crystal	space group	theory	bandgap calculated with spin–orbit coupling (SOC) [eV]
Ga7BN8	Cm	HSE06	3.40
ordered LaTe0.5S0.5	R-3m, #166	HSE06	0.00
Sc2Ta4In3C3	C2/c, #15	r2SCAN	0.00
LuCuSn	P63mc, #186	HSE06	0.00
VAuGa	P4/nmm, #129	r2SCAN	0.00
Ca6Cu2Sn	Immm, #71	r2SCAN	0.00
Mg3Au2Al	Ibam	r2SCAN	0.00
Sc2HfNbO	P4/mmm, #123	r2SCAN	0.00